{"formula": "AlB2-type scandium diboride", "case": "Sr on the Sc site (Sr_Sc), 12.5% Sr substitution", "xc": "HISS", "density of states N(E) averaged over approximately E_F ± 0.4 eV [states/eV per atom]": 0.205}
{"formula": "tungsten diarsenide", "sg": "C2/m", "case": "Ir on the W site (Ir_W), 1-in-12 replacement", "xc": "rev-vdW-DF2", "density of states N(E) averaged over approximately E_F ± 0.4 eV [states/eV per atom]": 0.416}
{"formula": "VTiCN", "sg": "R3m", "case": "neutral C self-interstitial (Cᵢ), 32-atom host supercell", "xc": "hybrid DFT (HSE06)", "density of states N(E) averaged over approximately E_F ± 0.4 eV [states/eV per atom]": 0.304}
{"formula": "Sc4Ti4SiGe3", "sg": "I4mm", "xc": "DFT (PBEsol)", "density of states N(E) averaged over approximately E_F ± 0.4 eV [states/eV per atom]": 0.900, "enthalpy of mixing ΔH_mix from the P4/nmm end members ScTiSi and ScTiGe [meV per atom]": -0.132}
{"formula": "Ta₃W₃Mo", "sg": "Cm", "case": "Nb on the W site (Nb_W) (site 1 of 3), 1-in-12 replacement", "xc": "hybrid DFT (HSE06)", "density of states N(E) averaged over approximately E_F ± 0.4 eV [states/eV per atom]": 0.575}
{"formula": "TaIr", "sg": "Pmma", "xc": "hybrid DFT (HSE06)", "density of states N(E) averaged over approximately E_F ± 0.4 eV [states/eV per atom]": 0.619}
{"formula": "TiAu₂Cu", "sg": "P4/mmm", "case": "Hg on the Au site (Hg_Au), 1-in-16 replacement", "xc": "r2SCAN+D3(BJ)", "density of states N(E) averaged over approximately E_F ± 0.4 eV [states/eV per atom]": 0.511, "spin polarization P close to the Fermi level [%]": 25.57, "total spin magnetic moment of the cell [μ_B]": 7.32, "largest atomic spin magnetic moment [μ_B]": 0.778}
{"formula": "La₈Ru₃Pt₂", "sg": "P1̄", "case": "neutral vacancy on the Ru sublattice (V_Ru) (7-fold site), 26-atom host supercell", "xc": "DFT (r2SCAN)", "density of states N(E) averaged over approximately E_F ± 0.4 eV [states/eV per atom]": 0.770}
{"formula": "LaAg2Al2", "sg": "Cmme", "case": "Li substituting for Ag (4-fold site), 1 in 12", "xc": "hybrid DFT (HSE06)", "density of states N(E) averaged over approximately E_F ± 0.4 eV [states/eV per atom]": 0.493}
{"formula": "WNiSi", "sg": "Pnma", "xc": "BEEF-vdW", "density of states N(E) averaged over approximately E_F ± 0.4 eV [states/eV per atom]": 0.510}
{"formula": "MgNi2", "sg": "Fd-3m", "xc": "TM", "density of states N(E) averaged over approximately E_F ± 0.4 eV [states/eV per atom]": 0.904}
{"formula": "PtMn", "sg": "P4/mmm", "xc": "HSEsol", "density of states N(E) averaged over approximately E_F ± 0.4 eV [states/eV per atom]": 0.284, "largest atomic spin magnetic moment [μ_B]": 4.240, "observed": "ordered moment 4.3 μB (for Mn, neutron diffraction)"}
{"formula": "Pt₂SnSi₂", "sg": "P6₃/mmc", "case": "As on the Sn site (As_Sn), 1-in-8 replacement", "xc": "r2SCAN+SOC", "density of states N(E) averaged over approximately E_F ± 0.4 eV [states/eV per atom]": 0.293}
{"formula": "Ta₄W₃Ir", "sg": "Pmmm", "case": "Nb on the Ta site (Nb_Ta) (next to 2 Ir and 6 W), 1-in-16 replacement", "xc": "r2SCAN-L", "density of states N(E) averaged over approximately E_F ± 0.4 eV [states/eV per atom]": 0.525}
{"formula": "purple plague (AuAl2)", "sg": "Fm-3m", "case": "Cd substituting for Al, 1 in 16", "xc": "TM", "density of states N(E) averaged over approximately E_F ± 0.4 eV [states/eV per atom]": 0.302}
{"formula": "TiMoCo₆", "sg": "Pmm2", "xc": "DFT (r2SCAN)", "remark": "doubtful", "density of states N(E) averaged over approximately E_F ± 0.4 eV [states/eV per atom]": 0.829, "spin polarization P close to the Fermi level [%]": -42.20, "largest atomic spin magnetic moment [μ_B]": 1.592}